Formula; Space group; Case; Theory; Remark; Substitution energy [eV]
ordered In₀.₁₂₅Ga₀.₈₇₅Te₀.₃₇₅Se₀.₆₂₅; P3m1, trigonal; aluminum-for-gallium substitution (Al_Ga) (site 3 of 7), sublattice concentration 1/21; r2SCAN+D3(BJ)-ATM; doubtful: it includes the strain energy of another functional's geometry; -0.1
Ba2Ti2Fe2As4O; Fmmm; P substituting for As (next to 4 Ti), 1 in 12; r2SCAN meta-GGA; -; -0.1
Co2As; P-62m; P substituting for As (site 1 of 2), 1 in 9; r2SCAN meta-GGA; doubtful; -1.4
Ca2PdZn4Si3; P-4m2; Ga substituting for Zn (site 3 of 3), 1 in 12; DFT (PBEsol); doubtful: it relaxed to a cell whose proportions differ from the given one's by over 8%; -0.3
Fe3Ge; Pm-3m; Co substituting for Ge, 1 in 8; DFT (PBEsol); -; 0.8
BaSiP₂O₈; C2/m, monoclinic; gallium-for-silicon substitution (Ga_Si), sublattice concentration 1/4; r2SCAN+rVV10; doubtful: it includes the strain energy of another functional's geometry; 4.7
ordered Ge₀.₅Si₂.₅C; P3m1, trigonal; sulfur-for-carbon substitution (S_C) (next to 4 Si), sublattice concentration 1/8; MS-PBEl; doubtful: it includes the strain energy of another functional's geometry; -0.7
W3VS7Te; P3m1; Sb substituting for W (site 1 of 3), 1 in 12; rVV10; -; 4.9
Pt₇Cu; Fm3̄m, cubic; rhodium-for-platinum substitution (Rh_Pt) (next to 12 Pt), sublattice concentration 1/28; PET-MAD-S 1.6 (machine-learned potential); -; -0.2
Hf4RuRh3; I4/mmm; Ta substituting for Hf, 1 in 16; r2SCAN meta-GGA; -; 1.3
4Hb-tantalum disulphide; -; palladium-for-tantalum substitution (Pd_Ta) (site 1 of 2), sublattice concentration 1/12; r2SCAN meta-GGA; doubtful: it includes the strain energy of another functional's geometry; 3.1
AgInSe2; R-3m; Ru substituting for Ag, 1 in 13; HSE06 hybrid DFT; doubtful: it includes the strain energy of another functional's geometry; 0.1